SnCaSrO₄ (Cmcm, no. 63) by HSE (remark: doubtful: the cell and its end members may not have kept one structure) → mixing enthalpy with respect to I4/mmm Sr₂SnO₄ and I4/mmm Ca₂SnO₄ 9.943 meV atom⁻¹